formula, symmetry, case, theory, result, lab value
Ba2Sc2Te5, "C2/m, No. 12", -, DFT-r2SCAN, formation energy -1.68 eV/atom, -
Ti2MnCo (331), "Fm-3m, No. 225", -, DFT-r2SCAN, surface energy 2.39 J/m2, -
BaIrTe3, "Pc, No. 7", -, DFT-r2SCAN, calculated band gap 0.00 eV, -
Ti6N, "R-3, No. 148", -, DFT-r2SCAN, bulk modulus 140 GPa, -
BiIrO3, "Cmcm, No. 63", -, r²SCAN+rVV10, formation energy -1.04 eV/atom, -
Zn2In2Se5, Pc, -, r²SCAN+rVV10, volume 25.3 Å³/atom, -
TiCrC2, "P63/mmc, No. 194", NSP calculation, DFT-r2SCAN, density 5.68 g/cm³; cohesive energy 6.28 eV/atom; states at Fermi level 0.077 per eV per atom, -
calcium sulphate, "P213, No. 198", -, DFT-r2SCAN, density 2.34 g/cm³; cohesive energy 5.00 eV/atom, "CaSO4 (Cmcm): density = 2.96 g/cm³ (anhydrous), cohesive energy = 2887.8 kJ/mol (298 K, enthalpy of atomisation at 298.15 K)"
LiRhS2, "R-3m, No. 166", -, r²SCANh, volume 15.8 Å³/atom, -
LiFe2O2(BO3), "Pbam, No. 55", -, r²SCAN+U, volume 9.4 Å³/atom, -
NbMn2C2, R-3m, -, DFT-r2SCAN, density 6.92 g/cm³; energy above competing phases 71 meV/atom; cohesive energy 5.86 eV/atom; states at Fermi level 0.25 per eV per atom, -
Mg5Sn3Ge2P10, Pna21, -, DFT-r2SCAN, volume 23.9 Å³/atom, -